crystal	system	method	remark	C_Q(⁷¹Ga) [MHz]
a-InGaZnO₄ obtained at a quenching rate of 270 K ps⁻¹	Ga atom (bonded to 4 O; 3.65 Å from the defect) at interstitial H (charge +1; as a hydroxyl; nearest metals In at 2.7 Å, Zn at 2.8 Å, In at 2.8 Å, In at 3.1 Å and In at 3.1 Å)	HSE06 on r2SCAN geometries	such values missed their lab check; a learned potential made the glass; includes a lasting rearrangement of the glass	17.8